Computed values

We ran rev-vdW-DF2 on Ni(dmap)2 adsorbed on Ni/Si-terminated NiSi(111) precovered with 2.6 N(CH3)2 per nm² (1.54 nm² cell, dmap: 1-dimethylamino-2-propoxide) (remark: the layer rearranges into a higher form than its reference, and a lower one may exist) and found that its q_Bader(ads) is -1.64 e, its work function change upon adsorption, ΔΦ is -0.66 eV and its largest harmonic frequency of the adsorbed species is 3087 1/cm.
We ran r2SCAN+rVV10 on Zr(NEtMe)4 adsorbed on β-Si3N4(0001) with 6.0 OH and 6.0 NH per nm² (coverage 0.67 per nm², intact) (remark: the surface is metastable, as it has a lower form; at best metastable, as a reacted form is lower in r2SCAN+rVV10) and found that its total Bader charge summed over the adsorbate atoms, net of nuclear charge is 0.09 e and its VL shift upon adsorption is -0.72 eV.